* bare Ru(0001), reaction CoCp2 → C10H9Co* + H* (by C-H scission; CoCp2 = bis(cyclopentadienyl)cobalt) at a full inhibitor layer of acetylacetone (enol) (bound by Hacac → C5H7O2* + ½ H2; 2.5 per nm²), less one molecule per cell,, 1.57 nm² cell, gas at 10 Pa: transition-state theory on r²SCAN+rVV10 (remark: not checked against measurements; assumes that the H is carried off; with estimated vibrations) log10 of the net rate per site in s⁻¹, ignoring competing reactions (150 °C) 4.3, log10 of the net rate per site in s⁻¹, ignoring competing reactions (250 °C) 4.2, log10 of the net rate per site in s⁻¹, ignoring competing reactions (350 °C) 4.2
* W (110), bare, reaction C9H13O3Si* + H2O → SiPh(OMe)3 + OH* at a full inhibitor layer of trimethoxy(phenyl)silane (bound by SiPh(OMe)3 → SiC9H13O3* + ½ H2; 1.3 per nm²), simulation cell cross-section 1.48 nm²: RPBE//r²SCAN+rVV10 (remark: r2SCAN+rVV10 missed its lab check on layers' densities and losses; some of the layer's molecules broke further as it was packed) reaction energy (from the separated reactants to the adsorbed products) -0.68 eV, reaction energy (from the separated reactants to the separated products) -0.84 eV, desorption energy of the gaseous product -0.16 eV
* a-Si3N4 with 4.3 NH2/nm² and 4.3 NH/nm², tetrakis(dimethylamido)hafnium adsorbed on a full inhibitor layer of benzoic acid (bound by PhCOOH + NH2* → C7H5O2* + NH3; 4.3 per nm²), less one molecule per cell,, simulation cell cross-section 1.16 nm²: rev-vdW-DF2//r²SCAN+rVV10 (remark: not checked against measurements; one patch of a glass that a learned potential made; the slab has a lower form) molecular adsorption energy (negative if bound) -0.66 eV
* amorphous HfO2 surface with an OH density of 6.7 nm⁻², reaction O-H* + Mo(NtBu)2(NMe2)2 → O-Mo(NtBu)(NHtBu)(NMe2)2* (Mo(NtBu)2(NMe2)2 = bis(tert-butylimido)bis(dimethylamido)molybdenum), A = 2.39 nm², P = 10 Pa: transition-state theory on r²SCAN+rVV10 (remark: this method missed its lab check on sticking probabilities; one patch of a glass that a learned potential made; the product can fall back, so it assumes a further step that takes 1 s; with estimated vibrations) log10 of the net rate per site in s⁻¹, ignoring competing reactions (150 °C) 4.1, log10 of the net rate per site in s⁻¹, ignoring competing reactions (250 °C) 0.6, log10 of the net rate per site in s⁻¹, ignoring competing reactions (350 °C) -2.7, log10 of the net rate per site in s⁻¹, ignoring competing reactions (450 °C) -5.1
* Si(100)-(2×1), with one H on each dimer atom, reaction Hf(OiPr)4 → HfC12H28O4(H)* (in which the surface's Si-H bond parts, with what it took from the surface in brackets; Hf(OiPr)4 = tetraisopropoxohafnium), 2.36 nm² cell: ωB97M-V//r²SCAN+rVV10 (remark: r2SCAN+rVV10 missed its lab check on barriers) activation barrier (from the adsorbed state) 0.97 eV, transition-state energy (relative to the separated reactants) 0.06 eV
* Ir (111), bare, full inhibitor layer of (dimethylamino)trimethylsilane (bound by SiMe3(NMe2) → SiC5H14N* + ½ H2), A = 1.59 nm², θ = 1.9 molecules nm⁻²: r²SCAN+rVV10 work function 3.51 eV
* amorphous SiO2 surface with an OH density of 4.1 nm⁻², reaction [C2F3O2]* + HfCp(NMe2)3 → NMe2* + [C2F3O2]Hf(C5H5)(NMe2)2 (HfCp(NMe2)3 = (cyclopentadienyl)tris(dimethylamido)hafnium) at a full inhibitor layer of CF3COOH (bound by CF3COOH + OH* → C2O2F3* + H2O; 3.4 per nm²), less one molecule per cell,, A = 1.45 nm², P = 10 Pa: transition-state theory on HSE06-D3(BJ)//r²SCAN+rVV10 (remark: not checked against measurements; one patch of a glass that a learned potential made; the slab has a lower form; with estimated vibrations) log10 of the net rate per site in s⁻¹, ignoring competing reactions (150 °C) -16.8, log10 of the net rate per site in s⁻¹, ignoring competing reactions (250 °C) -14.3, log10 of the net rate per site in s⁻¹, ignoring competing reactions (350 °C) -12.5
* bare (100) face of TiN, reaction C5H7N2* + H2 → IMe + H* at a full inhibitor layer of 1,3-dimethylimidazol-2-ylidene (bound by IMe → C5H7N2* + ½ H2; 3.4 per nm²), A = 1.78 nm², P = 10 Pa: transition-state theory on rev-vdW-DF2//r²SCAN+rVV10 (remark: r2SCAN+rVV10 missed its lab check on layers' densities and losses; a higher saddle may lie on the way) Arrhenius activation energy of the reaction from the adsorbed state (250 °C) 0.90 eV, log10 of the rate constant of the reaction from the adsorbed state in s⁻¹ (250 °C) 1.6, log10 of the reverse rate constant in s⁻¹ (250 °C) 7.3, log10 of the reaction probability per collision (250 °C) -13.3
* Si0.5Ge0.5(100) with Si–Ge dimers each carrying OH on the Si and H on the Ge, the OH alternating sides along the row, inhibitor layer of butanethiol (bound by BuSH → C4H9S* + H*, opening a bond of the surface), simulation cell cross-section 1.22 nm²: ωB97M-V//r²SCAN+rVV10 (remark: r2SCAN+rVV10 missed its lab check on layers' densities and losses; one more molecule would fit; this layer may not form) saturation coverage (until sites run out or further molecules gain over 0.5 eV less than the first) 1.6 molecules per nm²
* Cu (111), bare, reaction RuO4 → RuO3* + O* at a full inhibitor layer of butyltrihydroxysilane (bound by Si(nBu)(OH)3 → SiC4H11O3* + ½ H2; 5.4 per nm²), less one molecule per cell,, simulation cell cross-section 1.48 nm²: r²SCAN+rVV10 (remark: not checked against measurements; the inhibitors move aside, over an unknown barrier; the reference layer relaxed to a lower form; the top may be a constrained point on the way into the layer) transition-state energy (relative to the separated reactants) -0.63 eV, shift of the transition-state energy by the inhibitor (inhibited less uninhibited surface, each at its best site) 2.18 eV
* Mo (110), bare, reaction C9H13O3Si* + H2 → SiPh(OMe)3 + H* at a full inhibitor layer of trimethoxy(phenyl)silane (bound by SiPh(OMe)3 → SiC9H13O3* + ½ H2; 1.3 per nm²), simulation cell cross-section 1.54 nm²: optB88-vdW//r²SCAN+rVV10 (remark: r2SCAN+rVV10 missed its lab check on layers' densities and losses; a barrierless path may exist) activation barrier (from the adsorbed state) 0.34 eV, transition-state energy (relative to the separated reactants) 0.11 eV, largest barrier from a minimum on the path itself 1.41 eV
* Pt (111), bare, reaction MoO2Cl2 → MoO2Cl* + Cl* at a full inhibitor layer of butylphosphonic acid (bound by BuPO3H2 → PC4H10O3* + ½ H2; 4.8 per nm²), less one molecule per cell,, A = 1.67 nm², P = 10 Pa: transition-state theory on r²SCAN+rVV10 (remark: not checked against measurements; an unconfirmed saddle; the reference layer relaxed to a lower form; with estimated vibrations) Arrhenius activation energy of the reaction from the adsorbed state (400 °C) 0.79 eV, log10 of the prefactor of the reaction from the adsorbed state in s⁻¹ (400 °C) 13.2, log10 of the rate constant of the reaction from the adsorbed state in s⁻¹ (400 °C) 7.3, log10 of the reverse rate constant in s⁻¹ (400 °C) 9.0, log10 of the forward rate per site in s⁻¹, ignoring the reverse reaction (400 °C) 4.2
* pristine C54-TiSi2(001), reaction C5H4N* + H2O → pyridine + OH* at a full inhibitor layer of pyridine (bound by pyridine → C5H4N* + H*; 3.8 per nm²), simulation cell cross-section 1.57 nm²: RPBE//r²SCAN+rVV10 (remark: r2SCAN+rVV10 missed its lab check on layers' densities and losses; the slab has a lower form) activation barrier (from the adsorbed state) 0.73 eV, transition-state energy (relative to the separated reactants) 0.90 eV
* bare cubic TaN(100), distorted, aniline adsorbed, A = 1.54 nm², P = 10 Pa: transition-state theory on optB88-vdW//r²SCAN+rVV10 (remark: not checked against measurements; a structure isn't fully relaxed; its electronic state is in doubt; the ideal slab's distortion is peculiar to this cell) log10 of the equilibrium fractional coverage by the intact molecule, ignoring reactions (250 °C) 0.0